First-principles data

Q: What does DFT (PBEsol) give for ordered Ga0.5Al0.5P (Pmn21) (-3% (001) biaxial strain)?
A: The ΔE vs. the undeformed cell is 16.44 meV/atom and the average in-plane stress (tensile positive) is -4.403 GPa.

Q: What does GFN1-xTB (tight binding) give for fluorite-type cobalt disilicide ((001)-plane biaxial strain: +2.4%, cell clamped out of plane)?
A: The ΔE vs. the undeformed cell is 16.86 meV/atom and the average in-plane stress (tensile positive) is 7.547 GPa.

Task: estimate the MEAM (force field) result for cobalt aluminide (R-3m) ((0001)-plane biaxial strain: +1%, cell clamped out of plane).
Answer: ΔE vs. the undeformed cell 2.586 meV/atom and average in-plane stress (tensile positive) 3.061 GPa

Task: estimate the DFT (PBEsol) result for YScAlN3 (P3m1) (-2.4% biaxial strain in the (10-10) plane).
Answer: ΔE vs. the undeformed cell 17.95 meV/atom and average in-plane stress (tensile positive) -10.84 GPa